DFT results

Calculations on a Fe interstitial in zinc-blende GeSi (an ordered alloy, charge +1, spin 3/2, about C3v symmetry, nucleus: Ge with 4 Si at 2.40 to 2.44 Å and 1 Fe at 2.84 Å, 2.84 Å from the atom with the most spin, mean of 3 alike) with HSE06 (remark: the isotropic part lacks core polarization) yield a principal ⁷³Ge hyperfine value (smallest in size) of -2.30 MHz, a principal ⁷³Ge hyperfine value (middle in size) of -2.95 MHz and a principal ⁷³Ge hyperfine value (largest in size) of -3.01 MHz.
Calculations on a complex of a monovacancy and a F interstitial in Ge (at the measured lattice, charge -2, spin 1/2, about C1 symmetry, nucleus: Ge with 4 Ge at 2.46 to 2.49 Å, 4.26 Å from the atom with the most spin) with HSE06 (remark: probably depends on the cell's size; sensitive to the k-mesh; the isotropic part lacks core polarization) yield a principal ⁷³Ge hyperfine value (smallest in size) of -9.42 MHz, a principal ⁷³Ge hyperfine value (middle in size) of -9.76 MHz and a principal ⁷³Ge hyperfine value (largest in size) of -15.5 MHz.